Task: estimate the r²SCAN+rVV10 result for aniline adsorbed on hydroxylated bixbyite In2O3(111), with 3.4 bridging OH per nm² (coverage 0.56 per nm², intact) (remark: a bond of the surface opens).
Answer: slab deformation energy 0.67 eV, adsorbate distortion energy 0.07 eV, interaction energy of the deformed adsorbate and surface -2.40 eV and nonlocal correlation contribution to the adsorption energy (dispersion) -0.57 eV

Q: What does PBEsol on HSE06 geometries give for the Co(Si) defect in Si-I (charge -1, spin 1, about Cs symmetry, nucleus: Co with 4 Si at 2.31 to 2.33 Å, part of the defect and with the most spin) (remark: transition-metal guests' couplings missed their lab check; the orbital term is left out, and may be large)?
A: The isotropic HFC a_iso for cobalt-59 is -24.3 MHz and the b(⁵⁹Co) (defined by A_∥ = a + 2b) is -23.3 MHz.

Q: What does DFT-HSE06 give for CaZn₂Ge₂ (I4/mmm) (crystal structure from r2SCAN)?
A: The resistivity–mean free path product for transport along a, constant-λ approximation is 23.7 ×10⁻¹⁶ Ω m², the resistivity–mean free path product for transport along c, constant-λ approximation is 29.1 ×10⁻¹⁶ Ω m² and the resistivity × mean free path (constant MFP, based on direction-averaged conductivity) is 25.3 ×10⁻¹⁶ Ω m².

Task: estimate the LAK on r²SCAN geometries result for crystalline Si₃Ge (P-4m2) with 7.5×10²⁰ cm⁻³ of Te impurities at 2.08% Si-site occupancy (ordered alloy, periodic array of neutral dopants, site beside 2 Si and 2 Ge, at the undoped r2SCAN lattice, site symmetry mm2, no spin-orbit coupling) (remark: the same calculation in HSE06 missed its lab check; another form is close in energy, and other methods may prefer it; the sampled k-points may miss some valleys).
Answer: electron optical mass in the jellium-doped pure host at equal carrier density 0.474 m_0 and bare plasma energy of the jellium-doped host at the same electron density 2.09 eV